Computed values

Compound; Symmetry; Case; Method; Remark; ΔE_sub [eV]
hcp Ni; -; Au_Ni, 1-in-36 replacement; DFT (r2SCAN); -; 0.71
Ca3TlN; Pm-3m; Pb substituting for Ca, 1 in 24; DFT (r2SCAN); doubtful; 1.22